Simulation summary

We ran WC on SrLa2SnO6 (space group R-3) and found that its calculated energy band gap is 3.5 eV.